Computed values

Nb8RuRh7Ge8 in F-43m, cubic was studied in r2SCAN, where its average vacancy-set energy equals 2.33 eV.